Computed values

amorphous InGaZnO4 (a-InGaZnO4), O atom (bonded to 1 In, 1 Ga and 1 Zn; 2.74 Å from the defect) at an O vacancy holding one H (charge +1; as H on metal; the missing O was bonded to 1 In, 1 Ga and 1 Zn; nearest metals Ga at 2.0 Å, Zn at 2.0 Å, In at 2.5 Å, Zn at 3.2 Å and In at 3.4 Å)
functional: LAK on r²SCAN geometries
remark: such values missed their lab check; a learned potential made the glass
¹⁷O quadrupolar coupling constant C_Q: 4.93 MHz